{"formula": "BaSr₂CaSb₂O", "sg": "I4mm, no. 107", "xc": "MACE-MPA-0 (machine-learned potential)", "elastic constant C44 [GPa]": 17.97, "Poisson's ratio (Hill average)": 0.240, "longitudinal speed of sound in a polycrystal [km/s]": 3.723, "transverse speed of sound in a polycrystal [km/s]": 2.176, "elastic Debye temperature [K]": 227.8}